DFT results

r2SCAN+rVV10 gives NaLa2USe6 (R3) a mean Na Bader volume of 9.4 Å3, a mean La Bader volume of 23.5 Å3, a mean U Bader volume of 19.6 Å3 and a mean Se Bader volume of 38.0 Å3. r²SCAN gives V8Ir intermetallic (#139) a total spin moment M_spin with spin–orbit coupling (SOC) of 0.75 μB per formula unit. r²SCAN gives Sr3Cu2O4Cl2 (#139) a basal-plane hole effective mass of 0.35 mₑ. r2SCAN+rVV10 gives Er6NiI10 (erbium nickel iodide) (#2) a principal component of the electric field gradient at the nickel site of -1.23 ×10²¹ V/m², a η_Q(Ni) of 0.42, an unsigned quadrupole coupling constant (QCC) of Ni of 4.82 MHz and a highest-frequency Ni NQR line of 2.48 MHz. r²SCAN predicts that CeAcPa2O8 (cerium actinium protactinium oxide) (#119) has a volume of 14 Å³/atom. r2SCAN+U predicts that Ba3Sr5MnTi7O24 (#8) has a Ti–O nearest-neighbor distance of 1.88 Å, a Mn–O nearest-neighbor distance of 1.90 Å, a Sr–O nearest-neighbor distance of 2.68 Å and a Ba–O nearest-neighbor distance of 2.76 Å. r²SCAN gives BaZrTeO6 (#163) a principal component of the electric field gradient at the barium site of -6.81 ×10²¹ V/m², a η_Q(Ba) of 0.00, an unsigned quadrupole coupling constant (QCC) of Ba of 38.9 MHz, a highest-frequency Ba NQR line of 19.4 MHz, a principal component of the electric field gradient at the zirconium site of 7.31 ×10²¹ V/m² and a η_Q(Zr) of 0.00. r²SCAN predicts that Hf3AlB4 (hafnium aluminum boride) (#47) has a mean Hf Bader volume of 12.8 Å3, a mean Al Bader volume of 14.4 Å3 and a mean B Bader volume of 10.6 Å3. r²SCAN gives hcp Al (P63/mmc) a N(E_F) of 0.39 per eV per atom. r2SCAN+rVV10 predicts that CuAu-type CuInTe2 has a second-order elastic constant C11 of 86.5 GPa, a second-order elastic constant C12 of 26.2 GPa, a second-order elastic constant C13 of 43.7 GPa, a second-order elastic constant C33 of 71.4 GPa, a second-order elastic constant C44 of 29.2 GPa and a second-order elastic constant C66 of 13.0 GPa. r²SCAN predicts that ZrPd2Zn2 intermetallic (#12) has a 4d-projected local density of states at the Fermi level per eV per zirconium atom of 0.90, a 4d-projected local density of states at the Fermi level per eV per palladium atom of 0.19 and a 3d-projected local density of states at the Fermi level per eV per zinc atom of 0.009. r²SCAN gives Ba2Mg(PO4)2 (#14) an average partial charge on barium by Bader partitioning of 1.68 e, an average partial charge on magnesium by Bader partitioning of 1.78 e, an average partial charge on phosphorus by Bader partitioning of 3.86 e and an average partial charge on oxygen by Bader partitioning of -1.61 e.